Simulation summary

AMSET without the carriers' screening of phonons (r²SCAN's bands fitted to HSE06's, with spin-orbit coupling) gives ZnSiAs2 (space group P-4m2, tetragonal) a S (AMSET, ne = 10¹⁹ cm⁻³, T = 600 K) of -253 μV K⁻¹, a 1/τ_POP (electrons, pure crystal, 600 K) of 16.4 per ps and a relative contribution of polar optical phonons to electron scattering in the pure crystal at 600 K of 79 %.

AMSET, without screening, in r²SCAN with spin-orbit coupling gives stannite Cu2CdSiTe4 (temperature: 600, carriers: electrons, doping: 19) a S (AMSET, ne = 10¹⁹ cm⁻³, T = 600 K) of -265 μV K⁻¹.

AMSET without the carriers' screening of phonons (r²SCAN's bands fitted to HSE06's, with spin-orbit coupling) predicts that BiTaO4 (space group Pnna, orthorhombic) (temperature: 600, bands: hse06, carriers: electrons, doping: 19) has a S (AMSET, ne = 10¹⁹ cm⁻³, T = 600 K) of -438 μV K⁻¹, a maximum n-type power factor at 600 K (AMSET) of 2.6 μW/(cm K²), an AMSET power factor at 600 K and optimal electron doping along the most favourable axis of 4.0 μW/(cm K²), a ratio of the maximum n-type power factor along the best axis to the worst-axis power factor at the same carrier concentration (AMSET, 600 K) of 3.2 and a peak n-type ZT at 600 K with an assumed lattice thermal conductivity of 0.14.

AMSET without the carriers' screening of phonons (r²SCAN's bands fitted to HSE06's, with spin-orbit coupling) predicts that MgCdSeS (space group Pna2_1, orthorhombic) (temperature: 600, bands: hse06, carriers: electrons, doping: 19) has a S (AMSET, ne = 10¹⁹ cm⁻³, T = 600 K) of -197 μV K⁻¹, a maximum n-type power factor at 600 K (AMSET) of 2.9 μW/(cm K²), an AMSET power factor at 600 K and optimal electron doping along the most favourable axis of 3.0 μW/(cm K²), a ratio of the maximum n-type power factor along the best axis to the worst-axis power factor at the same carrier concentration (AMSET, 600 K) of 1.1 and a peak n-type ZT at 600 K with an assumed lattice thermal conductivity of 0.15.

AMSET without the carriers' screening of phonons (r²SCAN's bands fitted to HSE06's, with spin-orbit coupling) gives ZnIn2Te4 (space group I-4, tetragonal) a S (AMSET, ne = 10¹⁹ cm⁻³, T = 600 K) of -203 μV K⁻¹, a 1/τ_POP (electrons, pure crystal, 600 K) of 57.5 per ps and a relative contribution of polar optical phonons to electron scattering in the pure crystal at 600 K of 93 %.

AMSET without the carriers' screening of phonons (r²SCAN's bands fitted to HSE06's, with spin-orbit coupling) predicts that Pb3CdSe4 (space group R-3m, rhombohedral) (temperature: 600, bands: hse06, carriers: electrons, doping: 19) has a S (AMSET, ne = 10¹⁹ cm⁻³, T = 600 K) of -326 μV K⁻¹, a maximum n-type power factor at 600 K (AMSET) of 17.4 μW/(cm K²), an AMSET power factor at 600 K and optimal electron doping along the most favourable axis of 19.4 μW/(cm K²), a ratio of the maximum n-type power factor along the best axis to the worst-axis power factor at the same carrier concentration (AMSET, 600 K) of 1.6 and a peak n-type ZT at 600 K with an assumed lattice thermal conductivity of 0.64.

AMSET without the carriers' screening of phonons (r²SCAN's bands fitted to HSE06's, with spin-orbit coupling) predicts that ZnInAsTe (space group R3m, rhombohedral) has a S (AMSET, ne = 10¹⁹ cm⁻³, T = 600 K) of -100 μV K⁻¹, a 1/τ_POP (electrons, pure crystal, 600 K) of 24.1 per ps and a relative contribution of polar optical phonons to electron scattering in the pure crystal at 600 K of 94 %.

AMSET without the carriers' screening of phonons (r²SCAN's bands fitted to HSE06's, with spin-orbit coupling) gives Sb2TeSe2 (space group C2/m) a S (AMSET, ne = 10¹⁹ cm⁻³, T = 600 K) of -271 μV K⁻¹.

AMSET without the carriers' screening of phonons (r²SCAN's bands fitted to HSE06's, with spin-orbit coupling) gives GaAlTe3 (space group Cc, monoclinic) a S (AMSET, ne = 10¹⁹ cm⁻³, T = 600 K) of -271 μV K⁻¹, a 1/τ_POP (electrons, pure crystal, 600 K) of 62.6 per ps, a relative contribution of polar optical phonons to electron scattering in the pure crystal at 600 K of 90 % and a σ (AMSET, ne = 10¹⁹ cm⁻³, T = 600 K) of 109 S/cm.

AMSET without the carriers' screening of phonons (r²SCAN's bands fitted to HSE06's, with spin-orbit coupling) predicts that sulvanite Cu3NbTe4 has a S (AMSET, ne = 10¹⁹ cm⁻³, T = 600 K) of -505 μV K⁻¹ and a 1/τ_POP (electrons, pure crystal, 600 K) of 23.2 per ps.

AMSET without the carriers' screening of phonons (r²SCAN's bands fitted to HSE06's, with spin-orbit coupling) predicts that ScAlCO (space group R-3m, rhombohedral) (temperature: 600, bands: hse06, carriers: electrons, doping: 19) has a S (AMSET, ne = 10¹⁹ cm⁻³, T = 600 K) of -405 μV K⁻¹, a maximum n-type power factor at 600 K (AMSET) of 19.1 μW/(cm K²), an AMSET power factor at 600 K and optimal electron doping along the most favourable axis of 28.5 μW/(cm K²), a ratio of the maximum n-type power factor along the best axis to the worst-axis power factor at the same carrier concentration (AMSET, 600 K) of 36.8 and a peak n-type ZT at 600 K with an assumed lattice thermal conductivity of 0.73.

AMSET without the carriers' screening of phonons (r²SCAN's bands fitted to HSE06's, with spin-orbit coupling) gives Ga4GeSb2Te (space group I-42m, tetragonal) a S (AMSET, ne = 10¹⁹ cm⁻³, T = 600 K) of -240 μV K⁻¹, a 1/τ_POP (electrons, pure crystal, 600 K) of 13.6 per ps and a relative contribution of polar optical phonons to electron scattering in the pure crystal at 600 K of 77 %.

AMSET without the carriers' screening of phonons (r²SCAN's bands fitted to HSE06's, with spin-orbit coupling) gives Rb2CuTaTe4 (space group Fddd) (temperature: 600, bands: hse06, carriers: electrons, doping: 19) a S (AMSET, ne = 10¹⁹ cm⁻³, T = 600 K) of -503 μV K⁻¹, a maximum n-type power factor at 600 K (AMSET) of 2.7 μW/(cm K²), an AMSET power factor at 600 K and optimal electron doping along the most favourable axis of 6.5 μW/(cm K²), a ratio of the maximum n-type power factor along the best axis to the worst-axis power factor at the same carrier concentration (AMSET, 600 K) of 10.7 and a peak n-type ZT at 600 K with an assumed lattice thermal conductivity of 0.16.

AMSET without the carriers' screening of phonons (r²SCAN's bands fitted to HSE06's, with spin-orbit coupling) gives Mg2SeS (space group Pna21) (temperature: 600, bands: hse06, carriers: electrons, doping: 19) a S (AMSET, ne = 10¹⁹ cm⁻³, T = 600 K) of -205 μV K⁻¹, a maximum n-type power factor at 600 K (AMSET) of 2.7 μW/(cm K²), an AMSET power factor at 600 K and optimal electron doping along the most favourable axis of 2.8 μW/(cm K²), a ratio of the maximum n-type power factor along the best axis to the worst-axis power factor at the same carrier concentration (AMSET, 600 K) of 1.1 and a peak n-type ZT at 600 K with an assumed lattice thermal conductivity of 0.14.

AMSET without the carriers' screening of phonons (r²SCAN's bands fitted to HSE06's, with spin-orbit coupling) predicts that AgCuCdSiTe4 (space group I-4, tetragonal) has a S (AMSET, ne = 10¹⁹ cm⁻³, T = 600 K) of -206 μV K⁻¹, a 1/τ_POP (electrons, pure crystal, 600 K) of 34.3 per ps and a relative contribution of polar optical phonons to electron scattering in the pure crystal at 600 K of 88 %.